{"formula": "InPF6", "sg": "R-3", "xc": "r2SCAN meta-GGA", "mean electron effective mass [m_e]": 0.71}
{"formula": "Mo4GaGeC2", "sg": "P-6m2", "xc": "TM", "density of states within about 0.2 eV of the Fermi level [states/eV per atom]": 0.534}